O-deficient, Sc-doped monoclinic Hf₀.₅Zr₀.₅O₂ (P21/c), 6.25% of cation sites holding Sc and 1.56% of O sites empty for charge neutrality (in-plane lattice fixed to the polar phase's (001) plane at -1% biaxial strain, most stable orientation of this phase, one Hf₁₅Zr₁₅Sc₂O₆₃ special quasirandom structure) was studied in r2SCAN+rVV10, where its monoclinic angle equals 98.3 degrees, its volume per cation site equals 34.01 Å³ and its mean in-plane stress (positive if tensile) equals -5.2 GPa.
Within r2SCAN+rVV10 on rev-vdW-DF2 geometries, an ordered monolayer of the phosphonic acid C8H19O3P (R-PO(OH)2 → RPO3* + H2, R = octyl) on bare (100) surface of TiN (remark: not checked against measurements; a small difference, which magnifies errors) is found to have a reaction energy per added molecule (on going from 3.20 to 3.74 per nm², negative if favourable) of -1.8 eV and a reaction energy per added molecule (on going from 3.74 to 4.48 per nm², negative if favourable) of -3.0 eV.
Within rev-vdW-DF2//r2SCAN+rVV10, the reaction HfCl4 → HfCl3* + Cl* (with further changes of bonds) on unpassivated (010)-oriented NiSi (Pnma axes, with b the smallest lattice constant) (1.13 nm² surface unit cell) (remark: r2SCAN+rVV10 missed its lab check on barriers; the slab has a lower form) is found to have a transition-state energy (relative to the separated reactants) of -1.31 eV.
an O vacancy near the interface of amorphous HfO2 on amorphous Al2O3 (0.5 Å into the amorphous Al2O3 from interface 2, at a site bonded to 2 Al + 1 Hf) was studied in hybrid DFT (HSE06) (remark: one site in one model), where its net spin moment (charge state 0) equals 0.00 μB and its shortest distance across the vacancy, Al-Hf (charge state 0) equals 2.90 Å.
The Mo impurity on the (0001) surface of Ru [P6₃/mmc, hexagonal] (substitutional Mo on a mid-terrace top-layer Ru site, one every 8.1 Å along the step direction, B-type step (close-packed, triangular microfacet), unreconstructed stepped (011̄9) surface with alternating A/B steps and terraces averaging 10.5 Å wide) was studied in DFT-PBEsol, where its height above the unrelaxed terrace equals -0.04 Å and its shortest Mo-Ru distance equals 2.56 Å.
Within HSE06 ΔSCF on r2SCAN geometries, substitutional silver on the indium site (Ag_{In}) in bixbyite In₂O₃ (charge +2, on the In site with 6 O at 2.18 Å, atom: In with 6 O at 2.12 to 2.29 Å, 3.4 Å from the defect) (remark: such values missed their lab check, which had only other elements) is found to have a core-level In 3d binding-energy shift (relative to the same site in the perfect crystal) of 0.74 eV and a core-level In 3d binding-energy shift (relative to the mean over In's sites in the perfect crystal) of 0.76 eV.
Pt(MeCp)Me3 adsorbed on Si(100)-(2×1), with one OH and one H on each dimer, and every OH on the same side of the row (intact molecule, surface coverage 0.85 nm^-2) was studied in r2SCAN+rVV10, where its deformation energy of the surface equals 0.03 eV, its deformation energy of the adsorbate equals 0.01 eV, its interaction energy of the deformed adsorbate and surface equals -0.68 eV and its nonlocal dispersion term of the adsorption energy equals -0.43 eV.
the carbon-depositing step CNH* → NH* + C* on the (0001) face of cobalt was studied in harmonic transition-state theory on optB88-vdW//rev-vdW-DF2 (remark: the same calculation in rev-vdW-DF2 missed its lab check on barriers), where its log10 of the forward rate constant in s⁻¹ (200 °C) equals -1.6, its log10 of the forward rate constant in s⁻¹ (300 °C) equals 0.7, its log10 of the forward rate constant in s⁻¹ (400 °C) equals 2.3 and its log10 of the backward rate constant in s⁻¹ (300 °C, per site at unit coverages) equals 0.3.
Within DFT (r2SCAN), an O atom (bonded to 2 In and 1 Ga; 3.03 Å from the defect) at interstitial H (charge -1; as H on metal; nearest metals In at 1.9 Å, In at 1.9 Å, Ga at 3.2 Å, Ga at 3.2 Å and Zn at 3.3 Å) in amorphous InGaZnO4 of low density (4.75 g/cm³) (remark: not checked against measurements; a learned potential made the glass; usually not the lowest form at this charge; includes a lasting rearrangement of the glass; without the cell's charged background, about 0.2 eV higher per unit of positive charge; with the core hole its sign may differ) is found to have an initial-state O 1s binding-energy shift (relative to its element's mean in the defect-free film) of -0.27 eV and an initial-state O 1s binding-energy shift (relative to the same atom without the defect) of -0.10 eV.
The reaction Zn* + Htfac(g) → Zn(tfac)* + H* (on O) (tfac = trifluoroacetylacetonate) at a top Zn atom (originally bonded to 3 O) on bare wurtzite ZnO(10-10) (1.34 nm² cell) was studied in RPBE//r2SCAN+rVV10 (remark: not checked against measurements), where its reaction energy of the ligand's uptake equals -0.97 eV.
Within r2SCAN-D4//ωB97X-D3(BJ), the gas-phase dissociative ionization e⁻ + FeOF → FeF⁺ + O + 2 e⁻ (remark: not checked against measurements; a ground state's spin is unsure) is found to have a thermochemical threshold energy at 0 K of 13.21 eV.
A complex of an oxygen self-interstitial and substitutional sulfur on the oxygen site (Oᵢ–S_{O}) in α-quartz SiO₂ (defect charge of -2) was studied in DFT (r2SCAN), where its Bader charge of Si (one atom 0.7 Å from the defect's centre) equals 3.23 e, its Bader charge of O (mean over 2 atoms 1.5 Å from the defect's centre) equals -1.62 e, its Bader charge of O (one atom 1.7 Å from the defect's centre) equals -1.61 e, its Bader charge of O (one atom 2.3 Å from the defect's centre) equals -1.62 e, its Bader charge of Si (one atom 3.0 Å from the defect's centre) equals 3.22 e and its Bader charge of Si (one atom 3.1 Å from the defect's centre) equals 3.22 e.
Within r2SCAN+rVV10, 4-atom iron cluster on the (110) surface of tungsten (lowest in energy among the heaped or upright isomers) is found to have a shortest Fe-Fe distance within the cluster of 2.39 Å, a shortest distance to a surface W atom of 2.43 Å, a net Bader charge on the cluster of 0.07 e, a net Hirshfeld spin moment on the cluster of 11.9 μB and an adhesion energy against the free cluster frozen in this shape (positive if bound) of 9.64 eV.
Within LAK on r2SCAN geometries, an O atom (bonded to 2 In and 1 Zn; to 2 In and 2 Zn without the defect; 3.58 Å from the defect) at interstitial H (charge -1; as a hydroxyl; nearest metals In at 2.5 Å, In at 2.6 Å, Zn at 2.6 Å, Zn at 2.7 Å and In at 2.9 Å) in amorphous In-Ga-Zn-O (In:Ga:Zn = 5:1:6) (remark: such values missed their lab check; a learned potential made the glass; it may ionize in a larger cell; metals trap two of the electrons, and in HSE06 such forms are almost never as stable as charge +1; includes a lasting rearrangement of the glass; the sign means little, as η is near 1) is found to have a quadrupole coupling C_Q of ¹⁷O of -3.09 MHz.
TlTe [I4/mcm] (r2SCAN structure) was studied in PBEsol + Boltzmann transport with a constant mean free path (remark: the same calculation in r2SCAN missed its lab check; without dispersion, so weakly bound layers or chains may lie too far apart; so anisotropic that a polycrystal's value can lie far from the mean), where its apparent carrier density from the size of the mean Hall coefficient at 295 K equals 0.622 ×10²² cm⁻³ and its Hall mobility at 295 K per nm of mean free path equals 1.91 cm²/(V s).
Within transition-state theory on HSE06-D3(BJ)//r2SCAN+rVV10, the reaction [C5HF6O2]* + MoCl5 → Cl* + [C5HF6O2]MoCl4* at a full inhibitor layer of hexafluoroacetylacetone (enol) (bound by Hhfac + OH* → C5HO2F6* + H2O; 2.7 per nm²) on amorphous Al₂O₃ surface with an OH density of 7.2 nm⁻² (surface cell area 1.11 nm², p = 10 Pa) (remark: not checked against measurements; from a constrained structure, not a true saddle; one patch of a glass that a learned potential made; the final products' energy is unknown; the slab has a lower form; with estimated vibrations) is found to have a log10 of the net rate per site in s⁻¹, ignoring competing reactions (250 °C) of -38.0, a log10 of the net rate per site in s⁻¹, ignoring competing reactions (400 °C) of -30.1 and a log10 of the net rate per site in s⁻¹, ignoring competing reactions (550 °C) of -25.0.